A-type La2O3, oxygen divacancy (V_{O}–V_{O}), charge -2, spin 1, on the O site with 6 La at a mean 2.73 Å and the O site with 4 La at a mean 2.39 Å, about Cs symmetry, nucleus: La with 6 O at 2.34 to 2.73 Å, 6.73 Å from the atom with the most spin, mean of 2 alike; PBEsol on HSE06 geometries (remark: hardly checked against measurements for such a metal; the orbital term is left out, and may be large; the isotropic part lacks core polarization); isotropic HFCC for lanthanum-139: 8.14 MHz; anisotropic HF constant b of ¹³⁹La (defined by A∥ = a + 2b): 0.43 MHz